DFT results

compound & symmetry & method & remark & electronic DOS in a window of about ±0.2 eV centered on the Fermi energy [states/eV per atom] \\
\hline
trigonal As1 Ga3 Sb2 & P3m1 & DFT (LDA) & doubtful & 0.035 \\